Formula & Case & Theory & Remark & Result \\
\hline
non-crystalline In–Ga–Zn oxide with [In]:[Ga]:[Zn] = 3:1:2 & O atom (bonded to 3 In and 1 Zn at 1.96 to 2.27 Å), pristine structure from quench run 1 & r²SCAN & such values missed their lab check; a learned potential made the glass & quadrupole coupling C_Q of ¹⁷O -1.21 MHz; field-gradient asymmetry η 0.12 \\
non-crystalline In–Ga–Zn oxide with [In]:[Ga]:[Zn] = 5:1:3 & O atom (bonded to 2 In, 1 Ga and 1 Zn; 3.13 Å from the defect) at interstitial H (charge +1; as a hydroxyl; nearest metals In at 2.6 Å, Zn at 2.6 Å, In at 2.6 Å, In at 2.6 Å and In at 2.7 Å) & LAK on r2SCAN geometries & such values missed their lab check; a learned potential made the glass & quadrupole coupling C_Q of ¹⁷O -2.39 MHz \\
non-crystalline In–Ga–Zn oxide with [In]:[Ga]:[Zn] = 4:2:3 & O atom (bonded to 3 In and 1 Zn at 2.04 to 2.20 Å), pristine structure from quench run 1 & LAK on r2SCAN geometries & such values missed their lab check; a learned potential made the glass; the sign means little, as η is near 1 & quadrupole coupling C_Q of ¹⁷O 2.15 MHz \\
amorphous InGaZnO4 of low density (5.53 g/cm³) & O atom (bonded to 2 In, 1 Ga and 1 Zn; 3.29 Å from the defect) at interstitial H (charge -1; as a hydroxyl; nearest metals Ga at 2.2 Å, Zn at 2.4 Å, In at 2.7 Å, Ga at 2.8 Å and Zn at 2.9 Å) & LAK on r2SCAN geometries & such values missed their lab check; a learned potential made the glass; metals trap two of the electrons, and in HSE06 such forms are almost never as stable as charge +1; includes a lasting rearrangement of the glass & quadrupole coupling C_Q of ¹⁷O -0.76 MHz \\
amorphous Ga2O3 (a-Ga2O3) & O atom (bonded to 3 Ga at 1.86 to 2.02 Å), pristine structure from quench run 4 & r²SCAN & such values missed their lab check; a learned potential made the glass & quadrupole coupling C_Q of ¹⁷O 5.86 MHz; field-gradient asymmetry η 0.37 \\
amorphous In2O3 (a-In2O3) & O atom (of a hydroxyl; neighbours In at 2.17 Å (which has 6 O), In at 2.37 Å (6 O), In at 2.45 Å (5 O); H at 0.976 Å; 0.98 Å from the defect) at an O vacancy holding two H (charge +2; as one H on metal and a hydroxyl; the missing O was bonded to 4 In; nearest metals In at 2.0 Å, In at 2.3 Å, In at 2.4 Å, In at 3.0 Å and In at 3.7 Å) & r²SCAN & such values missed their lab check; a learned potential made the glass & quadrupole coupling C_Q of ¹⁷O -5.39 MHz; field-gradient asymmetry η 0.31 \\
non-crystalline In–Ga–Zn oxide with [In]:[Ga]:[Zn] = 1:1:2 & O atom (bonded to 2 In and 2 Zn; 3.07 Å from the defect) at an O vacancy (charge +2; the missing O was bonded to 1 In and 3 Zn; nearest metals In at 2.1 Å, Zn at 2.3 Å, Zn at 2.5 Å, Zn at 2.8 Å and Ga at 3.4 Å) & r²SCAN & such values missed their lab check; a learned potential made the glass & quadrupole coupling C_Q of ¹⁷O -2.79 MHz; field-gradient asymmetry η 0.79 \\
amorphous In-Ga oxide (In:Ga = 1:1) & O atom (bonded to 3 In and 1 Ga at 1.93 to 2.43 Å), defect-free, quenched sample 2 & r2SCAN with semicore states & such values missed their lab check; a learned potential made the glass & quadrupole coupling C_Q of ¹⁷O -4.13 MHz \\
non-crystalline In–Ga–Zn oxide with [In]:[Ga]:[Zn] = 2:1:1 & O atom (bonded to 3 In at 2.06 to 2.20 Å), pristine structure from quench run 5 & LAK on r2SCAN geometries & such values missed their lab check; a learned potential made the glass & quadrupole coupling C_Q of ¹⁷O 3.52 MHz \\
amorphous oxide of In and Ga in the atomic ratio 1:5 & O atom (bonded to 2 In and 2 Ga; 2.96 Å from the defect) at an O vacancy (charge 0; the missing O was bonded to 2 In and 2 Ga; nearest metals In at 2.0 Å, In at 2.0 Å, Ga at 2.1 Å, Ga at 2.5 Å and Ga at 3.1 Å) & LAK on r2SCAN geometries & such values missed their lab check; a learned potential made the glass & quadrupole coupling C_Q of ¹⁷O 3.51 MHz \\
amorphous oxide of In and Zn in the atomic ratio 2:1 & O atom (bonded to 4 In; 3.44 Å from the defect) at an O vacancy (charge 0; the missing O was bonded to 3 In; nearest metals In at 1.7 Å, In at 1.8 Å, In at 2.8 Å, In at 3.3 Å and In at 3.7 Å) & HSE06 on r2SCAN geometries & such values missed their lab check; a learned potential made the glass & quadrupole coupling C_Q of ¹⁷O -2.26 MHz \\
non-crystalline In–Ga–Zn oxide with [In]:[Ga]:[Zn] = 1:2:1 & O atom (bonded to 2 Ga and 1 Zn at 1.84 to 1.97 Å), pristine structure from quench run 2 & HSE06 on r2SCAN geometries & such values missed their lab check; a learned potential made the glass; the sign means little, as η is near 1 & quadrupole coupling C_Q of ¹⁷O 5.66 MHz \\
non-crystalline In–Ga–Zn oxide with [In]:[Ga]:[Zn] = 3:1:1 & O atom (bonded to 3 In and 1 Ga; 2.99 Å from the defect) at an O vacancy (charge +2; the missing O was bonded to 2 In and 2 Zn; nearest metals Zn at 2.2 Å, Zn at 2.7 Å, In at 2.9 Å, Ga at 3.1 Å and Ga at 3.1 Å) & LAK on r2SCAN geometries & such values missed their lab check; a learned potential made the glass & quadrupole coupling C_Q of ¹⁷O -2.32 MHz \\
non-crystalline In–Ga–Zn oxide with [In]:[Ga]:[Zn] = 10:1:1 & O atom (bonded to 3 In; 3.26 Å from the defect) at interstitial H (charge +1; as a hydroxyl; nearest metals Ga at 2.4 Å, In at 2.6 Å, In at 2.9 Å, In at 3.1 Å and In at 3.3 Å) & HSE06 on r2SCAN geometries & such values missed their lab check; a learned potential made the glass; includes a lasting rearrangement of the glass & quadrupole coupling C_Q of ¹⁷O 4.60 MHz \\
amorphous oxide of In and Zn in the atomic ratio 1:5 & O atom (bonded to 1 In and 3 Zn; 2.79 Å from the defect) at an O vacancy holding one H (charge +1; as H on metal; the missing O was bonded to 1 In and 3 Zn; nearest metals Zn at 1.9 Å, Zn at 2.0 Å, In at 2.4 Å, Zn at 2.8 Å and Zn at 3.1 Å) & LAK on r2SCAN geometries & such values missed their lab check; a learned potential made the glass & quadrupole coupling C_Q of ¹⁷O 2.90 MHz \\
non-crystalline In–Ga–Zn oxide with [In]:[Ga]:[Zn] = 2:2:1 & O atom (bonded to 1 In, 2 Ga and 1 Zn at 1.85 to 2.35 Å), pristine structure from quench run 1 & LAK on r2SCAN geometries & such values missed their lab check; a learned potential made the glass & quadrupole coupling C_Q of ¹⁷O 2.33 MHz \\
amorphous oxide of Ga and Zn in the atomic ratio 5:1 & O atom (bonded to 3 Ga at 1.84 to 2.02 Å), pristine structure from quench run 1 & r2SCAN with semicore states & such values missed their lab check; a learned potential made the glass & quadrupole coupling C_Q of ¹⁷O -5.36 MHz \\
non-crystalline In–Ga–Zn oxide with [In]:[Ga]:[Zn] = 2:1:2 & O atom (bonded to 3 In and 1 Zn at 1.93 to 2.34 Å), pristine structure from quench run 4 & r²SCAN & such values missed their lab check; a learned potential made the glass & quadrupole coupling C_Q of ¹⁷O -1.33 MHz; field-gradient asymmetry η 0.17 \\
non-crystalline In–Ga–Zn oxide with [In]:[Ga]:[Zn] = 2:3:1 & O atom (bonded to 3 In at 2.08 to 2.14 Å), pristine structure from quench run 1 & LAK on r2SCAN geometries & such values missed their lab check; a learned potential made the glass & quadrupole coupling C_Q of ¹⁷O 2.96 MHz \\
non-crystalline In–Ga–Zn oxide with [In]:[Ga]:[Zn] = 1:3:6 & O atom (bonded to 1 In, 1 Ga and 2 Zn at 1.85 to 2.20 Å), pristine structure from quench run 2 & LAK on r2SCAN geometries & such values missed their lab check; a learned potential made the glass & quadrupole coupling C_Q of ¹⁷O -3.01 MHz \\
non-crystalline In–Ga–Zn oxide with [In]:[Ga]:[Zn] = 1:1:4 & O atom (bonded to 1 Ga and 3 Zn at 1.81 to 2.23 Å), pristine structure from quench run 1 & r2SCAN with semicore states & such values missed their lab check; a learned potential made the glass & quadrupole coupling C_Q of ¹⁷O -2.28 MHz \\
non-crystalline In–Ga–Zn oxide with [In]:[Ga]:[Zn] = 5:1:6 & O atom (bonded to 3 In and 1 Zn; 3.84 Å from the defect) at an O vacancy (charge +2; the missing O was bonded to 4 In; nearest metals In at 1.7 Å, In at 2.1 Å, In at 2.3 Å, In at 2.5 Å and Zn at 3.2 Å) & r²SCAN & such values missed their lab check; a learned potential made the glass; includes a lasting rearrangement of the glass & quadrupole coupling C_Q of ¹⁷O 2.48 MHz; field-gradient asymmetry η 0.46 \\
non-crystalline In–Ga–Zn oxide with [In]:[Ga]:[Zn] = 4:1:1 & O atom (bonded to 2 In, 1 Ga and 1 Zn; 3.49 Å from the defect) at an O vacancy (charge +2; the missing O was bonded to 3 In and 1 Zn; nearest metals In at 2.3 Å, In at 2.4 Å, In at 2.4 Å, Zn at 2.7 Å and Ga at 3.6 Å) & HSE06 on r2SCAN geometries & such values missed their lab check; a learned potential made the glass; includes a lasting rearrangement of the glass & quadrupole coupling C_Q of ¹⁷O -1.43 MHz \\
amorphous oxide of In and Ga in the atomic ratio 2:1 & O atom (bonded to 4 In; 3.82 Å from the defect) at interstitial H (charge -1; as a hydroxyl; nearest metals In at 2.5 Å, Ga at 2.5 Å, In at 2.6 Å, In at 2.6 Å and In at 2.9 Å) & LAK on r2SCAN geometries & such values missed their lab check; a learned potential made the glass; it may ionize in a larger cell; metals trap two of the electrons, and in HSE06 such forms are almost never as stable as charge +1; includes a lasting rearrangement of the glass & quadrupole coupling C_Q of ¹⁷O 2.63 MHz \\
amorphous In-Ga-Zn oxide (In:Ga:Zn = 1:4:1) & O atom (bonded to 3 Ga; to 3 Ga and 1 Zn without the defect; 3.04 Å from the defect) at an O vacancy holding one H (charge +1; as H on metal; the missing O was bonded to 1 In and 2 Ga; nearest metals Ga at 1.9 Å, In at 2.5 Å, Ga at 2.9 Å, Ga at 2.9 Å and Ga at 3.3 Å) & LAK on r2SCAN geometries & such values missed their lab check; a learned potential made the glass & quadrupole coupling C_Q of ¹⁷O 4.45 MHz \\
non-crystalline In–Ga–Zn oxide with [In]:[Ga]:[Zn] = 1:3:2 & O atom (bonded to 1 In, 2 Ga and 1 Zn; to 1 In, 1 Ga and 2 Zn without the defect; 3.84 Å from the defect) at interstitial H (charge -1; as H on metal; nearest metals Ga at 1.6 Å, Ga at 2.4 Å, Zn at 2.4 Å, Ga at 2.8 Å and Zn at 2.9 Å) & r²SCAN & such values missed their lab check; a learned potential made the glass; usually not the lowest form at this charge; includes a lasting rearrangement of the glass & quadrupole coupling C_Q of ¹⁷O -1.70 MHz; field-gradient asymmetry η 0.41 \\